Computed values

HfSnPtSe6 (P3m1), on the lattice of HfSnPtS6
functional: r2SCAN+D3(BJ)
mean distance to the nearest neighbour: 2.579 Å
mean distance from the Se site to its 3 nearest neighbours: 2.579 Å

Ru2SrBaO6 (Imm2)
functional: MS-PBEl
density of states within about 0.2 eV of the Fermi level: 0.244 states/eV per atom
spin polarisation near the Fermi level: -86.31 %
largest spin moment on one atom: 1.375 μB

GaRuMg (Cmcm)
functional: PET-OMat-S (machine-learned potential)
bulk modulus: 69 GPa

Ru2NbTi3 (P4/mmm)
functional: DFT-r2SCAN
formation energy: -0.56 eV/atom

VTiZrN3 (P3m1)
functional: rSCAN
density of states within about 0.4 eV of the Fermi level: 0.558 states/eV per atom

wurtzite indium arsenide, +3% [0001] uniaxial strain, lateral dimensions fixed
functional: optB88-vdW
energy relative to the unstrained cell: 7.604 meV/atom
uniaxial stress, positive in tension: 2.727 GPa

CoCu3 (Cmcm), spins parallel
functional: DFT-HSE06
density of states within about 0.4 eV of the Fermi level: 0.268 states/eV per atom
spin polarisation near the Fermi level: -10.89 %
largest spin moment on one atom: 2.140 μB

AlNi6Hf (Amm2)
functional: DFT-PBEsol
volume: 11.7 Å³/atom

α-carbon tetrafluoride, pressurized to 8 GPa
functional: HSE06+D3
mean electron effective mass: 0.63 m_e

PtNi15 (P-6m2)
functional: DFT-HSE06
calculated band gap: 0.00 eV

HfAg3NaS4 (Ima2)
functional: DFT-HSE06
energy relative to the P-43m order: 86.15 meV/atom

Ti3FeRh2 (P4/mmm)
functional: TPSS
density of states within about 0.2 eV of the Fermi level: 0.909 states/eV per atom

Ni3Ru4Cu (P2/m)
functional: DFT (LDA)
volume: 11.9 Å³/atom

Ni5Cu (P-6m2), -0.75% biaxial strain in the (0001) plane
functional: vdW-DF2
density of states within about 0.2 eV of the Fermi level: 1.605 states/eV per atom
spin polarisation near the Fermi level: -74.09 %
largest spin moment on one atom: 0.570 μB

Hf4InC3 (P63/mmc)
functional: DFT-r2SCAN
volume: 15.0 Å³/atom

CuCoRuTi3 (I4/mmm)
functional: DFT-r2SCAN
density of states within about 0.4 eV of the Fermi level: 0.760 states/eV per atom
spin polarisation near the Fermi level: 20.04 %
largest spin moment on one atom: 1.419 μB

GaCo2V (P4/mmm), P4/mmm ordering, 67% unlike pairs
functional: PET-OMat-S (machine-learned potential)
energy relative to the Fm-3m order: 115.0 meV/atom

Fe13Ge3 (Pm-3m), +1.5% biaxial strain in the (001) plane
functional: DFT-PBEsol
density of states within about 0.4 eV of the Fermi level: 0.961 states/eV per atom
spin polarisation near the Fermi level: -5.36 %
largest spin moment on one atom: 2.491 μB
energy relative to the unstrained cell: 2.544 meV/atom
mean in-plane stress, positive in tension: 2.431 GPa

SnTa4C2S (P-6m2)
functional: mBEEF
formation energy: -0.52 eV/atom

CuV5 (P4/mmm), fixed Nb5Cu cell
functional: r2SCAN+rVV10
density of states within about 0.2 eV of the Fermi level: 1.577 states/eV per atom

Sb4SSeTe4, ultrathin sheet
functional: DFT-r2SCAN
calculated smallest direct gap: 1.017 eV

CuMnYP2 (I-4m2)
functional: DFT-r2SCAN
remark: not the ground state
density of states within about 0.2 eV of the Fermi level: 0.412 states/eV per atom
spin polarisation near the Fermi level: 1.32 %
largest spin moment on one atom: 2.935 μB

PtYCd2 (Cmcm)
functional: DFT-r2SCAN
density: 9.722 g/cm³
mean distance to the nearest neighbour: 2.844 Å
lattice constant a: 4.141 Å
lattice constant b: 9.854 Å
lattice constant c: 8.521 Å
mean distance from the Y site to its 13 nearest neighbours: 3.259 Å

CBrAs (R3m)
functional: RPA@r2SCAN
formation energy: 0.94 eV/atom

PbSiGe2 (Amm2)
functional: DFT-r2SCAN
density of states within about 0.2 eV of the Fermi level: 0.052 states/eV per atom

Ni7MnAg2Ca2 (Pm)
functional: MS-PBEl
net magnetic moment: 0.56 μB/atom

C4F6 (R-3m), pressurized to 6 GPa
functional: HSE06+D3
mean electron effective mass: 3.13 m_e

NiCo5Fe6 (Immm)
functional: DFT-PBEsol
net magnetic moment: 2.13 μB/atom

CuRbF6 (R-3), fixed RbAuF6 cell
functional: DFT-HSE06
calculated smallest direct gap: 2.721 eV
hole mass (harmonic mean over directions): 7.364 m_e

TiAsO4F (C2/m)
functional: DFT-r2SCAN
formation energy: -2.40 eV/atom

Al3In4P6Sb (R3m)
functional: DFT-r2SCAN
bulk modulus: 71 GPa

V2ZrSiC4 (P3m1)
functional: DFT-PBEsol
density of states within about 0.2 eV of the Fermi level: 0.583 states/eV per atom